{"formula": "SrZn2Al4 intermetallic", "sg": "Cmmm", "xc": "r2SCAN", "resistivity times mean free path along worst axis [×10⁻¹⁶ Ω m²]": 27.6}
{"formula": "lanthanum gold selenide La2AuSe", "sg": "Cmcm", "xc": "r2SCAN+rVV10", "resistivity times mean free path along worst axis [×10⁻¹⁶ Ω m²]": 93.6}
{"formula": "HfCo2Ga5 intermetallic", "sg": "I4/mmm", "xc": "r2SCAN", "resistivity times mean free path along worst axis [×10⁻¹⁶ Ω m²]": 29.3, "spin polarisation of current [%]": 18}
{"formula": "magnesium titanium carbide Mg2Ti5C3", "sg": "R-3m", "xc": "r2SCAN", "resistivity times mean free path along worst axis [×10⁻¹⁶ Ω m²]": 73.1}